{"formula": "decomposition of surface-bound CH2CNHC to surface-bound CH2CNC and hydrogen adatom on Ni(111)", "xc": "rev-vdW-DF2", "N-H distance in the transition state (breaking bond) [Å]": 1.42, "magnitude of the transition state's imaginary frequency (rigid slab) [cm-1]": 1408, "net Bader charge on the adsorbate in the transition state [e]": -0.77, "zero-point correction to the forward barrier [eV]": -0.20}
{"formula": "Mo(NH2)Cl4* → Mo(HCl)(NH)Cl3* on the Mo/N-terminated β-Mo2N(001) surface", "xc": "rev-vdW-DF2", "N-H distance in the transition state (breaking bond) [Å]": 1.62, "Cl-H distance in the transition state (forming bond) [Å]": 1.41, "magnitude of the transition state's imaginary frequency (rigid slab) [cm-1]": 360, "net Bader charge on the adsorbate in the transition state [e]": -1.31, "zero-point correction to the forward barrier [eV]": -0.21}
{"formula": "reaction NH2* + O* → NH* + OH* on Si-terminated TaSi2(10-12)", "xc": "rev-vdW-DF2", "remark": "the barrier may be too low, as DFT didn't follow the whole path", "N-H distance in the transition state (breaking bond) [Å]": 1.42, "H-O distance in the transition state (forming bond) [Å]": 1.13, "magnitude of the transition state's imaginary frequency (rigid slab) [cm-1]": 503, "net Bader charge on the adsorbate in the transition state [e]": -2.09, "zero-point correction to the forward barrier [eV]": -0.13}
{"formula": "bond-breaking step N2H4* → NH2NH* + H* on chlorine-precovered rhodium (111), 4.0 Cl nm⁻²", "case": "periodic surface cell of 1.01 square nanometres", "xc": "rev-vdW-DF2", "N-H distance in the transition state (breaking bond) [Å]": 1.54, "magnitude of the transition state's imaginary frequency (rigid slab) [cm-1]": 955, "net Bader charge on the adsorbate in the transition state [e]": 0.05, "zero-point correction to the forward barrier [eV]": -0.25}
{"formula": "elementary step NH3* + F* → NH2* + HF* on Mo(321)", "xc": "rev-vdW-DF2", "N-H distance in the transition state (breaking bond) [Å]": 1.55, "H-F distance in the transition state (forming bond) [Å]": 1.06, "magnitude of the transition state's imaginary frequency (rigid slab) [cm-1]": 257, "net Bader charge on the adsorbate in the transition state [e]": -0.64, "zero-point correction to the forward barrier [eV]": -0.11}
{"formula": "the reaction Ti(NH2)F2* → Ti(NH)F2* + H* on N/Ti-terminated TiN(100)", "xc": "rev-vdW-DF2", "N-H distance in the transition state (breaking bond) [Å]": 1.42, "magnitude of the transition state's imaginary frequency (rigid slab) [cm-1]": 1175, "net Bader charge on the adsorbate in the transition state [e]": -0.20, "zero-point correction to the forward barrier [eV]": -0.16}
{"formula": "reaction Ta((CH3)3CN)(N(CH3)2)2(NH3)* → Ta((CH3)3CN)(HN(CH3)2)(N(CH3)2)(NH2)* on N-terminated ε-TaN(10-11)", "xc": "rev-vdW-DF2", "N-H distance in the transition state (breaking bond) [Å]": 1.29, "N-H distance in the transition state (forming bond) [Å]": 1.30, "magnitude of the transition state's imaginary frequency (rigid slab) [cm-1]": 1200, "net Bader charge on the adsorbate in the transition state [e]": -0.27, "zero-point correction to the forward barrier [eV]": -0.21}
{"formula": "reaction NH3* + Cl* → NH2* + HCl* on Al-terminated RuAl(100)", "xc": "rev-vdW-DF2", "N-H distance in the transition state (breaking bond) [Å]": 1.97, "H-Cl distance in the transition state (forming bond) [Å]": 1.34, "magnitude of the transition state's imaginary frequency (rigid slab) [cm-1]": 161, "net Bader charge on the adsorbate in the transition state [e]": -0.90, "zero-point correction to the forward barrier [eV]": -0.15}
{"formula": "NH2(ads) → NH(ads) + H(ads) on Si-terminated IrSi(011) (axes b < a < c)", "xc": "rev-vdW-DF2", "N-H distance in the transition state (breaking bond) [Å]": 1.54, "magnitude of the transition state's imaginary frequency (rigid slab) [cm-1]": 1073, "net Bader charge on the adsorbate in the transition state [e]": -0.82, "zero-point correction to the forward barrier [eV]": -0.16}
{"formula": "CH3NH2* → CH3NH* + H* on Hf/N-terminated HfN(100)", "xc": "rev-vdW-DF2", "remark": "the program warned about an electronic state; the barrier may be too low, as DFT didn't follow the whole path", "N-H distance in the transition state (breaking bond) [Å]": 1.48, "magnitude of the transition state's imaginary frequency (rigid slab) [cm-1]": 914, "net Bader charge on the adsorbate in the transition state [e]": -0.20, "zero-point correction to the forward barrier [eV]": -0.20}
{"formula": "dissociation of adsorbed CH3NH into CH3N* and H* on Si-terminated C54 TiSi2(111)", "xc": "rev-vdW-DF2", "N-H distance in the transition state (breaking bond) [Å]": 1.48, "magnitude of the transition state's imaginary frequency (rigid slab) [cm-1]": 1315, "net Bader charge on the adsorbate in the transition state [e]": -1.23, "zero-point correction to the forward barrier [eV]": -0.20}
{"formula": "decomposition of surface-bound CH2NH to surface-bound CH2N and hydrogen adatom on Ir(111)", "xc": "rev-vdW-DF2", "N-H distance in the transition state (breaking bond) [Å]": 1.35, "magnitude of the transition state's imaginary frequency (rigid slab) [cm-1]": 1175, "net Bader charge on the adsorbate in the transition state [e]": -0.33, "zero-point correction to the forward barrier [eV]": -0.18}
{"formula": "reaction NH3* + O* → NH2* + OH* on Al-terminated Al3Ti(110)", "xc": "rev-vdW-DF2", "remark": "the barrier may be too low, as DFT didn't follow the whole path", "N-H distance in the transition state (breaking bond) [Å]": 1.50, "H-O distance in the transition state (forming bond) [Å]": 1.13, "magnitude of the transition state's imaginary frequency (rigid slab) [cm-1]": 417, "net Bader charge on the adsorbate in the transition state [e]": -1.75, "zero-point correction to the forward barrier [eV]": -0.12}
{"formula": "hydrogen loss from adsorbed NH2 (NH2* → NH* + H*) on the Mo/Si-terminated (110) slab of tetragonal MoSi2", "xc": "rev-vdW-DF2", "remark": "a much lower path may exist", "N-H distance in the transition state (breaking bond) [Å]": 1.32, "magnitude of the transition state's imaginary frequency (rigid slab) [cm-1]": 1067, "net Bader charge on the adsorbate in the transition state [e]": -1.11, "zero-point correction to the forward barrier [eV]": -0.19}
{"formula": "reaction NH3* + O* → NH2* + OH* on Si-terminated NbSi2(10-12)", "xc": "rev-vdW-DF2", "remark": "the barrier may be too low, as DFT didn't follow the whole path", "N-H distance in the transition state (breaking bond) [Å]": 1.40, "H-O distance in the transition state (forming bond) [Å]": 1.16, "magnitude of the transition state's imaginary frequency (rigid slab) [cm-1]": 621, "net Bader charge on the adsorbate in the transition state [e]": -1.53, "zero-point correction to the forward barrier [eV]": -0.13}
{"formula": "the reaction NH* + O* → OH* + N* on Si-terminated CoSi2(111) precovered with 16.1 Si per nm²", "case": "1.12 nm² cell", "xc": "rev-vdW-DF2", "N-H distance in the transition state (breaking bond) [Å]": 1.27, "H-O distance in the transition state (forming bond) [Å]": 1.25, "magnitude of the transition state's imaginary frequency (rigid slab) [cm-1]": 1173, "net Bader charge on the adsorbate in the transition state [e]": -2.86, "zero-point correction to the forward barrier [eV]": -0.13}
{"formula": "NH* + O* → OH* + N* on Ru(10-15)", "xc": "rev-vdW-DF2", "N-H distance in the transition state (breaking bond) [Å]": 1.24, "H-O distance in the transition state (forming bond) [Å]": 1.25, "magnitude of the transition state's imaginary frequency (rigid slab) [cm-1]": 1247, "net Bader charge on the adsorbate in the transition state [e]": -1.39, "zero-point correction to the forward barrier [eV]": -0.11}
{"formula": "H–N bond breaking in NH* to yield H* and N* on Si-terminated PtSi(011) (crystal axes b < a < c)", "xc": "rev-vdW-DF2", "remark": "the surface itself rearranges", "N-H distance in the transition state (breaking bond) [Å]": 1.64, "magnitude of the transition state's imaginary frequency (rigid slab) [cm-1]": 773, "net Bader charge on the adsorbate in the transition state [e]": -1.57, "zero-point correction to the forward barrier [eV]": -0.18}
{"formula": "splitting of chemisorbed HN(CH3)2 into adsorbed N(CH3)2 and a hydrogen adatom on Si-terminated NiSi2(111)", "xc": "rev-vdW-DF2", "N-H distance in the transition state (breaking bond) [Å]": 1.55, "magnitude of the transition state's imaginary frequency (rigid slab) [cm-1]": 1295, "net Bader charge on the adsorbate in the transition state [e]": -0.55, "zero-point correction to the forward barrier [eV]": -0.23}
{"formula": "surface step CNH(ads) → CN(ads) + H(ads) on CsCl-structured RuSi(110) with mixed Ru/Si termination", "xc": "rev-vdW-DF2", "N-H distance in the transition state (breaking bond) [Å]": 1.53, "magnitude of the transition state's imaginary frequency (rigid slab) [cm-1]": 917, "net Bader charge on the adsorbate in the transition state [e]": -0.41, "zero-point correction to the forward barrier [eV]": -0.17}
{"formula": "the reaction NH* → H* + N* on Co(0001)", "xc": "rev-vdW-DF2", "N-H distance in the transition state (breaking bond) [Å]": 1.49, "magnitude of the transition state's imaginary frequency (rigid slab) [cm-1]": 1100, "net Bader charge on the adsorbate in the transition state [e]": -0.78, "zero-point correction to the forward barrier [eV]": -0.16}
{"formula": "decomposition CH2CNH* → CH2CN* + H* over Ni-terminated δ-Ni2Si(100), indexed with b < a < c", "xc": "rev-vdW-DF2", "N-H distance in the transition state (breaking bond) [Å]": 1.29, "magnitude of the transition state's imaginary frequency (rigid slab) [cm-1]": 927, "net Bader charge on the adsorbate in the transition state [e]": -0.16, "zero-point correction to the forward barrier [eV]": -0.21}